In4AlP3Sb2 in Imm2 by r²SCAN → mean electron mass 0.06 electron masses
BiTlF6 in R-3 by HSE → mean electron mass 0.66 electron masses
AlTe₆Y₃ in R-3 by GGA-PBEsol (remark: doubtful: the gap is so narrow that the bands may be inverted) → mean electron mass 0.41 electron masses
Br₃Cs₂I₂In₃ in C2/m by HSE → mean electron mass 0.83 electron masses
C₁₀H₈As₃O₆Ta in C2 by r2SCAN+D3(BJ)-ATM → mean electron mass 1.13 electron masses
S₄Se₂Zr₃, nanosheet by GGA-PBEsol (remark: doubtful) → mean electron mass 0.39 electron masses
KCdCl2Br in P4/mmm by BLYP → mean electron mass 0.19 electron masses
S₄SeSr₆Te in C2/m, at 2 GPa by r²SCAN (remark: doubtful) → mean electron mass 0.40 electron masses
Ca₂HfS₄ in Pbam by mBEEF → mean electron mass 0.64 electron masses
Cd2AlBiO6 in R3 by r²SCAN → mean electron mass 0.19 electron masses
Cd₂MgSSe₂ in Cm by r²SCAN → mean electron mass 0.17 electron masses
hcp Ar, at 1 GPa by HISS → mean electron mass 0.55 electron masses [lab value: Ar (solid, Fm-3m) at ambient pressure: electron mass = 0.45 m_e (from Wannier series of CH3I impurity, impurity exciton spectra)]
C12H10N2Te2 in P1 by r2SCAN+D3(BJ) (remark: doubtful: the cell isn't fully relaxed) → mean electron mass 2.89 electron masses
Be₃Cd₅S₇Te in Cm by GGA-PBEsol → mean electron mass 0.19 electron masses
BCuHgSe₄Zn in I-4 by GGA-PBEsol (remark: doubtful: the gap is so narrow that the bands may be inverted) → mean electron mass 0.05 electron masses
ClCsO₂ in Cmcm by mTASK → mean electron mass 1.14 electron masses
FePSe in P2₁/c, +1.5% uniaxial strain along [001] by HSE → mean electron mass 2.50 electron masses
Cl₄I₂K₂Te in I4/m by GGA-PBEsol → mean electron mass 0.60 electron masses
PtS₇Sn₃Te in R3m, +1% uniaxial strain along [0001] by SCAN → mean electron mass 0.58 electron masses
Kr in P6₃/mmc, at 4 GPa by r2SCAN+D3(BJ) → mean electron mass 0.37 electron masses [lab value: Kr (solid, Fm-3m) at ambient pressure: electron mass = 0.5 m_e (from Wannier series of methyl iodide impurity, impurity absorption spectra)]
BeCd5Te6 in P3m1, -1.2% biaxial strain in the (11-20) plane by r²SCAN → mean electron mass 0.12 electron masses
paraelectric LiNbO₃ in R-3c by r²SCAN → mean electron mass 0.62 electron masses
Cd₂HgTe₄Zn in Cm, +1.5% shear strain between [001] and [010] by GGA-PBEsol (remark: doubtful: the gap is so narrow that the bands may be inverted) → mean electron mass 0.03 electron masses
Ag₂As₂BaMgO₈ in P-3, on the lattice of BaMgAg2V2O8 by TM → mean electron mass 0.34 electron masses